formula  system  method  remark  result
Al on Hf's site in a stack of amorphous HfO2 between TiN(001) electrodes  8.8 Å from the electrode's outer plane at interface 2, in the amorphous HfO2, at a site bonded to 6 O, 8.6×10¹³ per cm²  HSE06  one site in one model; a hybrid's energy for a metal is a doubtful reference; not checked against measurements  formation energy at the electrode's Fermi level, against fcc Al and hcp Hf 1.08 eV
an N vacancy in a stack of monoclinic ZrO2(010) between TiN(001) electrodes  in the electrode's outer plane at interface 1, at a site bonded to 5 Ti, 9.2×10¹³ per cm²  LAK  one site in one model; not checked against measurements  defect formation energy for electrons exchanged with the electrode Fermi level, with respect to N2 molecules 2.89 eV